Computed values

According to r2SCAN molecular dynamics, the As PKA in cubic aluminum arsenide in F$\bar{4}$3m (4-fold coordinated by Al, 144 atoms in the cell, 0 K, knock-on direction ≈3° from [100] and 52° from an outward bond vector, Al atom 4.3 Å ahead and 1.9 Å off that line, one run with recoil energy 13.1 eV) (remark: an atom ends near the limit at which its site counts as vacant) has a number of Al lattice sites left unoccupied of 0.00 and a number of As lattice sites left unoccupied of 0.00.